Simulation summary

Crystal, Case, Theory, Remark, ΔE_ads for the molecularly adsorbed state (negative = stable) [eV]
"amorphous SiO2 after drying, with exposed, strained Si and a free OH coverage of 1.4 per nm²", "butanethiol adsorbed, slab cell with a surface area of 1.45 nm²", ωB97M-V//r²SCAN+rVV10, not checked against measurements; one patch of a glass that a learned potential made; the slab has a lower form, -1.17